Simulation summary

| Compound | Case | Method | Remark | Thermochemical threshold at 0 K [eV] |
|---|---|---|---|---|
| gas-phase DI channel e⁻ + VOF → 2e⁻ + VF⁺ + O | - | CCSD(T)//ωB97X-D3(BJ) | not checked against measurements; some of this molecule's thresholds have a large triples correction | 14.04 |
| ion-pair production in the gas phase (e + GaFCl → GaF⁺ + Cl⁻ + e) | - | PBE0-D3(BJ)//ωB97X-D3(BJ) | not checked against measurements | 8.92 |
| gas-phase DI channel e⁻ + GaH2(OH2) → 2e⁻ + GaH(OH2)⁺ + H | - | ωB97M-V//ωB97X-D3(BJ) | not checked against measurements | 9.11 |
| the gas-phase dissociative electron attachment e⁻ + HfS2 → HfS⁻ + S | - | ωB97M-V//ωB97X-D3(BJ) | not checked against measurements | 3.30 |
| the gas-phase dissociative ionization e⁻ + Cu(CO) → Cu + CO⁺ + 2 e⁻ | - | CCSD(T)//ωB97X-D3(BJ) | not checked against measurements | 14.43 |
| gas-phase dissociative electron attachment e⁻ + SiH2(NEt2) → SiH(NEt2)⁻ + H | - | B2GP-PLYP-D3(BJ)//ωB97X-D3(BJ) | not checked against measurements | 2.10 |
| gas-phase dissociative electron attachment e⁻ + SnMe(OMe)3 → SnMe(OMe)2⁻ + OCH3 | - | r2SCAN-D4//ωB97X-D3(BJ) | not checked against measurements | 0.66 |
| Br-loss channel forming CHBr2⁻ in DEA to gaseous CHBr3 | - | CCSD(T)//ωB97X-D3(BJ) | not checked against measurements | 0.79 |
| gas-phase dissociative ionization e⁻ + Se(iPr)Cl → SeCl + iPr⁺ + 2 e⁻ | - | PBE0-D3(BJ)//ωB97X-D3(BJ) | not checked against measurements | 9.84 |
| ion-pair production in the gas phase (e + GaCl(NH3) → Ga(NH3)⁺ + Cl⁻ + e) | - | CCSD(T)//ωB97X-D3(BJ) | not checked against measurements | 6.21 |
| the gas-phase dissociative ionization e⁻ + BF3(PMe3) → BF3 + PMe3⁺ + 2 e⁻ | - | r2SCAN-D4//ωB97X-D3(BJ) | not checked against measurements | 8.28 |
| formation of the GeH2(NH2)⁺/NH2⁻ ion pair in electron collisions with free GeH2(NH2)2 molecules | - | CCSD(T)//ωB97X-D3(BJ) | not checked against measurements | 9.72 |
| gas-phase dissociative electron attachment e⁻ + V(NMe2) → V⁻ + NMe2 | - | ωB97M-V//ωB97X-D3(BJ) | not checked against measurements | 2.33 |
| gas-phase dissociative electron attachment e⁻ + Zn(EtCp) → Zn + EtCp⁻ | - | ωB97M-V//ωB97X-D3(BJ) | not checked against measurements | -1.11 |
| the gas-phase dissociative ionization e⁻ + MgEt(NH2) → MgEt⁺ + NH2 + 2 e⁻ | - | B2GP-PLYP-D3(BJ)//ωB97X-D3(BJ) | not checked against measurements | 9.92 |
| gas-phase dissociative electron attachment e⁻ + W(OMe)2 → W(OMe)⁻ + OCH3 | - | PBE0-D3(BJ)//ωB97X-D3(BJ) | not checked against measurements; a ground state's spin is unsure | 4.22 |
| gas-phase negative ion formation via e⁻ + AlClI → AlI + Cl⁻ | - | PBE0-D3(BJ)//ωB97X-D3(BJ) | not checked against measurements | -0.33 |
| dissociative electron ionisation of an isolated SiHBrI molecule giving neutral SiHBr, I⁺ and 2 outgoing electrons | - | PBE0-D3(BJ)//ωB97X-D3(BJ) | not checked against measurements | 12.50 |
| NiF⁻ formation through loss of neutral OH in DEA to gaseous NiF(OH) | - | CCSD(T)//ωB97X-D3(BJ) | not checked against measurements; a ground state's spin is unsure; an electronic state is unsure | 2.82 |
| the gas-phase dissociative electron attachment e⁻ + BO → B + O⁻ | - | ωB97M-V//ωB97X-D3(BJ) | not checked against measurements | 6.79 |
| gas-phase ion-pair formation e⁻ + Si(OH)(OMe)3 → Si(OH)(OMe)2⁺ + OCH3⁻ + e⁻ | - | B2GP-PLYP-D3(BJ)//ωB97X-D3(BJ) | not checked against measurements | 9.99 |
| gas-phase DEA channel SnH2(thf) + e⁻ → SnH2⁻ + THF | thf: tetrahydrofuran | B2GP-PLYP-D3(BJ)//ωB97X-D3(BJ) | not checked against measurements | -0.36 |
| the gas-phase dissociative electron attachment e⁻ + BMeCl2 → BMeCl + Cl⁻ | - | ωB97M-V//ωB97X-D3(BJ) | not checked against measurements | 1.71 |
| gas-phase DI channel e⁻ + MoHF4 → 2e⁻ + MoHF3⁺ + F | - | ωB97M-V//ωB97X-D3(BJ) | not checked against measurements | 13.35 |